Within HISS, a (11-20)-oriented surface of Zr2S [P-3m1, trigonal] (film 14.1 angstroms in thickness) is found to have a density of states within about 0.2 eV of the Fermi level of 0.338 states/eV per atom.

NaBeP [P4/nmm] was studied in PET-OMat-S (machine-learned potential), where its volume equals 15.9 Å³/atom.